First-principles data

formula & symmetry & theory & effective mass of electrons [m₀] \\
\hline
LaCrO₄Cl & C2/m & DFT (r2SCAN) & 3.60 \\